NaLiInGaS4 in P1
functional: HSE06
remark: doubtful: it includes the strain energy of another functional's geometry
energy relative to the I-4 ordering: 75.48 meV per atom